Calculated properties

formula & symmetry & case & method & calculated band gap [eV] \\
\hline
ordered Ta$_{0.75}$Nb$_{0.25}$NO & Cm & ε$_{biax}$ = +3% in the (001) plane & HSE06@PBE & 3.28 \\
L10 NiCu & - & ε$_{biax}$ = +4.5% in the (100) plane & DFT-PBE & 0.00 \\
YHF & F$\bar{4}$3m & at 12 gigapascals & DFT-PBEsol & 0.00 \\
ordered Ge$_{0.5}$Si$_{2.5}$N$_{4}$ & Pm & ε$_{biax}$ = -1.5% in the (001) plane & HSE06@PBE & 5.60 \\
ordered PtS$_{0.5}$Se$_{1.5}$ & - & sheet, both in-plane lattice constants changed by +1% & DFT-PBE & 1.34 \\
PdSbI & Pca2$_{1}$ & - & r2SCAN+rVV10 & 0.00 \\
AgCuGa2Se4 & I-4 & - & DFT-PBEsol & 0.00 \\
HfS$_{2}$ (hafnium(IV) sulfide) & - & sheet & DFT-HSE06 & 2.13 \\
CsKHfF6 & P3m1 & +2.4% biaxial strain in the (0001) plane & DFT-PBE & 6.92 \\
Sc$_{3}$InAl$_{2}$N$_{6}$ & C2 & - & PBE0 & 3.26 \\
V3Mn3Sn2 & Pm & at 7.5 GPa & AM05 & 0.00 \\
In$_{3}$Sb & Fm$\bar{3}$m & - & DFT-HSE06 & 0.00 \\
ordered Ba$_{0.5}$Sr$_{0.5}$PtO$_{3}$ & P$\bar{6}$m2 & at 7.5 gigapascals & DFT-PBEsol & 1.58 \\
TiSi2O6 & C222 & -2.4% uniaxial strain along [010] & DFT-r2SCAN & 4.65 \\
CsAu3Se2 & P-3m1 & on the lattice of CsAu3S2 & DFT-PBE & 2.07 \\
SnZnO$_{2}$ & P3m1 & - & DFT-r2SCAN & 0.55 \\